Q: What does rev-vdW-DF2 give for Rh(hfac)(CO)2 adsorbed on Rh(111) precovered with 2.5 CH3 per nm² (1.57 nm² cell, hfac: hexafluoroacetylacetonate) (remark: the search may have missed a lower arrangement of the layer)?
A: The net QTAIM charge on the adsorbate is -1.10 e, the Δφ on adsorption is 0.80 eV and the wavenumber of the stiffest harmonic adsorbate mode is 3054 cm⁻¹.

Task: estimate the HSE06 hybrid DFT result for a defect pair of a substitutional Si impurity at the Hf site and a substitutional S impurity at the O site in monoclinic HfO$_2$ in P2$_1$/c (charge +1, spin 1/2, on the O site with 4 Hf at a mean 2.20 Å, about C1 symmetry, nucleus: O with 3 Hf at 2.03 to 2.15 Å, 3.14 Å from the atom with the most spin) (remark: this charge is never the stable one).
Answer: ¹⁷O A-tensor eigenvalue of smallest magnitude -2.21 MHz, principal component of A(¹⁷O) with the second-largest magnitude -2.32 MHz, largest-magnitude principal value of the ¹⁷O hyperfine tensor -14.0 MHz and core contribution to the ¹⁷O Fermi contact term 3.14 MHz